Computed values

Q: What does r2SCAN give for Hf3MnRuAlO in No. 216?
A: The shear modulus is 103 GPa and the Young's modulus is 255 GPa.